Task: estimate the r²SCAN-D4/SMD//B3LYP-D4 result for the aqueous oxidation of the Ga-As bond of Ga(OH)2(H2O)-AsH2 (a cluster model of GaAs) by HO2⁻ (3 further explicit waters, etchant at 1 mol/L, multistep oxidation) (remark: this method missed its lab check; the metal has fewer neighbors than in many solids, so may react far more easily than its film; the metal may hold too few waters; ωB97M-V's barriers on metals are below measured ones).
Answer: Gibbs free energy barrier at 25 °C (largest rise from the reactants or any preceding minimum, including off-path minima) 56.6 kJ mol⁻¹ and log₁₀(k_TST/s⁻¹) per bond (25 °C, [etchant] = 1 M) 2.9

Q: What does r²SCAN-D4/SMD//B3LYP-D4 give for the aqueous Si(OH)3-OSi(OH)3 + H3PO4 reaction (Si–O cleavage, SiO2 cluster model) (1 M etchant, 4 more waters treated explicitly, associative channel) (remark: this method missed its lab check)?
A: The activation free energy at 25 °C (largest rise from the reactants or any earlier minimum) is 60.4 kJ mol⁻¹ and the log₁₀(k_TST/s⁻¹) per bond (25 °C, [etchant] = 1 M) is 2.2.

Q: What does PBE0-D3(BJ)/SMD//B3LYP-D4 give for the aqueous cleavage of the Si-N bond of SiF2-NH in the ring SiF2NH(SiH2NH) (a cluster model of silicon nitride) by HF (3 further explicit waters, etchant at 1 mol/L, a second alternative to the lowest path found, associative path) (remark: this method missed its lab check; ωB97M-V's Si-N barriers are far below those from measured etch rates)?
A: The activation free energy at 25 °C (largest rise from the reactants or any earlier minimum) is 56.7 kJ mol⁻¹.

Q: What does ωB97M-V/C-PCM//B3LYP-D4 give for Si-Ge bond breaking by F⁻(aq) in SiGe modeled as a Si(GeH3)(OH)2-GeH3 cluster (1 M etchant, 6 more waters treated explicitly, associative channel) (remark: this method missed its lab check; ωB97M-V's barriers for Ge and SiGe are far above those from measured etch rates)?
A: The activation free energy at 25 °C (largest rise from the reactants or any earlier minimum) is 24.5 kJ mol⁻¹ and the log₁₀(k_TST/s⁻¹) per bond (25 °C, [etchant] = 1 M) is 8.5.

Task: estimate the PBE0-D3(BJ)/SMD//B3LYP-D4 result for bond-breaking attack by two HF on the Si–C bond of the low-k SiOCH model cluster Si(OH)2F–CH3 in water (microsolvated by 3 additional H2O, c(preassociated etchant) = 1 mol/L, associative path) (remark: this method missed its lab check; B3LYP-D4 and ωB97M-V disagree, so the saddle may be misplaced).
Answer: activation free energy at 25 °C (largest rise from the reactants or any earlier minimum) 144.5 kJ mol⁻¹ and log₁₀(k_TST/s⁻¹) per bond (25 °C, [preassociated etchant] = 1 M) -12.5

Task: estimate the ωB97M-V/SMD//B3LYP-D4 result for the aqueous-phase hydrolysis of the Ga-N linkage by water in the Ga(OH)F(H2O)-NHGa(OH)2(H2O) cluster representing GaN (neat H₂O, hydrolytic route, 3 added explicit H₂O) (remark: this method missed its lab check; the metal has fewer neighbors than in many solids, so may react far more easily than its film; the metal may hold too few waters; ωB97M-V's barriers on metals are below measured ones; forms with a further bridge, which can be much lower, were left out).
Answer: activation free energy at 25 °C (largest rise from the reactants or any earlier minimum) 53.5 kJ mol⁻¹ and log10 of the Eyring rate constant per bond (s⁻¹) in pure water at 25 °C 3.4

Q: What does LC-ωPBE-D3(BJ)/SMD//B3LYP-D4 give for the hydrolysis of the Si-H bond of SiH(GeH3)2-H (a cluster model of SiGe) by water assisted by H3PO4 in aqueous solution (adduct-free direct pathway, 1 M etchant, 3 added explicit waters) (remark: this method missed its lab check)?
A: The activation free energy at 25 °C (largest rise from the reactants or any earlier minimum) is 133.9 kJ mol⁻¹ and the log₁₀(k_TST/s⁻¹) per bond (25 °C, [etchant] = 1 M) is -10.7.

Task: estimate the PBE0-D3(BJ)/SMD//B3LYP-D4 result for the aqueous cleavage of the Si-O bond of Si(OH)2F-OSi(OH)3 (a cluster model of SiO2) by HF (2 further explicit waters, etchant at 1 mol/L, associative path) (remark: this method missed its lab check).
Answer: activation free energy at 25 °C (largest rise from the reactants or any earlier minimum) 42.0 kJ mol⁻¹ and log₁₀(k_TST/s⁻¹) per bond (25 °C, [etchant] = 1 M) 5.4